compound	space group	system	theory	remark	result
Mg$_2$CdZnTe$_4$	Pmm2	-	r2SCAN	-	longest Te–neighbour distance in the first coordination sphere 2.844 Å
Sc$_2$HfTe$_4$	Cmmm	-1% biaxial strain in the (001) plane	r2SCAN	-	longest Te–neighbour distance in the first coordination sphere 2.940 Å; lattice strain perpendicular to the (001) planes 0.579 %
PtTe$_5$	Cmmm	at 1.5 GPa	r²SCAN+rVV10	-	longest Te–neighbour distance in the first coordination sphere 3.339 Å; ΔV/V$_0$ -4.271 %
Cu2HgSnSTe3	Cm	at 3 GPa	r2SCAN	-	longest Te–neighbour distance in the first coordination sphere 2.791 Å; ΔV/V$_0$ -4.923 %
ThTeF2	Pmmn	-2.4% uniaxial strain along [001]	HSE06	-	longest Te–neighbour distance in the first coordination sphere 3.737 Å; mean ε$_{trans}$ 0.791 %
Rb$_4$Au$_4$Se$_2$TeS	Imm2	at 4 GPa	r2SCAN	-	longest Te–neighbour distance in the first coordination sphere 2.572 Å; ΔV/V$_0$ -16.07 %
Hg$_2$Zn$_3$S$_2$Te$_3$	Imm2	+2% uniaxial strain along [100]	r2SCAN	-	longest Te–neighbour distance in the first coordination sphere 2.803 Å; mean ε$_{trans}$ -0.630 %
BeZn$_3$Se$_2$Te$_2$	Pmm2	at 1.5 GPa	r2SCAN	-	longest Te–neighbour distance in the first coordination sphere 2.588 Å; ΔV/V$_0$ -2.367 %
Cd$_3$ZnSe$_3$Te	Cm	+0.75% uniaxial strain along [100]	HSE06	-	longest Te–neighbour distance in the first coordination sphere 2.811 Å; mean ε$_{trans}$ -0.249 %
SnGeSeTe	P21/m	+1% uniaxial strain along [010]	r²SCAN+rVV10	-	longest Te–neighbour distance in the first coordination sphere 2.927 Å; mean ε$_{trans}$ -0.339 %
Ca$_2$Y$_2$AgAuTe$_6$	Amm2	-1% biaxial strain in the (001) plane	r2SCAN	-	longest Te–neighbour distance in the first coordination sphere 3.295 Å; lattice strain perpendicular to the (001) planes 0.797 %
TlTeS	P1	+2.25% biaxial strain in the (001) plane	r2SCAN	doubtful: two programs disagree under PBEsol	longest Te–neighbour distance in the first coordination sphere 3.194 Å